Simulation summary

r2SCAN+rVV10 gives Nb$_{3}$SBrCl$_{6}$ (P3m1) an average volume per atom of 22.6 Å3/atom. DFT (r2SCAN) predicts that intermetallic ScZr$_{2}$Rh$_{4}$Zn (R-3m) has an average volume per atom of 16.3 Å3/atom. DFT (r2SCAN) predicts that intermetallic BaAgGa$_{11}$ (C2/m) has a zz component of the Ba electric-field-gradient tensor in its principal axis system of 4.24 ×10²¹ V/m², a (V$_{xx}$ − V$_{yy}$)/V$_{zz}$ at the Ba site of 1, an absolute value of the nuclear quadrupole coupling constant of barium of 24.2 MHz, a max. NQR freq. (Ba) of 14.0 MHz, a zz component of the Ag electric-field-gradient tensor in its principal axis system of 1.90 ×10²¹ V/m² and a (V$_{xx}$ − V$_{yy}$)/V$_{zz}$ at the Ag site of 0.46. r2SCAN+rVV10 gives potassium plutonium iodide (KPuI$_{6}$) (R-3) a nearest-neighbour Pu–I distance of 2.94 Å and a nearest-neighbour K–I distance of 3.49 Å. r2SCAN+rVV10 gives cesium hexachlorobismuthate(III) (C2/c) a density-of-states mass of conduction electrons of 1.4 m_0, a N$_{c}$ at room temperature of 4.1e+19 cm^-3, a CB1–CB2 separation of 0.08 eV, an effective mass (holes) of 5.5 m_0, a hole density-of-states effective mass of 6.8 m_0 and an effective density of states for holes at room temperature of 4.5e+20 cm^-3. DFT (r2SCAN) gives vanadium iridium arsenide (V$_{6}$IrAs) (Pm-3) an As 4p orbital occupancy per atom of 3.8 and an occupied As 4p band center relative to the Fermi level of -5.08 eV. r2SCAN+U gives CrSn$_{2}$V$_{3}$(PO$_{4}$)$_{6}$ (P1) an electron effective mass m$_{e}$* (18° off the b-axis) of 37 m_0 and an electron effective mass along a direction 14° from the reciprocal axis c* of 42 m_0. hybrid DFT (HSE06) gives Li$_{4}$FeSiO$_{6}$ (C2) a theoretical direct gap E$_{g}$^dir of 3.45 eV. r2SCAN+SOC gives Sn2BrCl3 (C2/m) a VB spin splitting of 0.00 meV, a linear spin-splitting coefficient for holes of 0.00 eV Å, a magnitude of the conduction-band spin splitting of 0.00 meV and a coefficient α of the linear-in-k spin splitting in the conduction band of 0.00 eV Å. DFT (r2SCAN) gives palladium copper silicide (Pd$_{3}$Cu$_{2}$Si) (Cmmm) an unscreened plasma frequency of 5.68 eV, an rms electron group velocity at E$_{F}$ of 7.12 ×10⁵ m/s, a figure of merit ρ$_{0λ}$ of 11.9 ×10⁻¹⁶ Ω m², a smallest principal plasma frequency of 4.86 eV, a highest plasma frequency ω$_{p}$ in any direction of 6.80 eV and a ρλ product along the best axis of 9.21 ×10⁻¹⁶ Ω m². r2SCAN+U predicts that lanthanum chromium fluoride (LaCrF$_{6}$) (Fm-3m) has a magnetic moment of 0.00 μB per atom. r2SCAN+rVV10 predicts that calcium cadmium iodide (CaCd$_{3}$I$_{8}$) (R-3m) has a nearest-neighbour Cd–I distance of 3.01 Å and a nearest-neighbour Ca–I distance of 3.10 Å.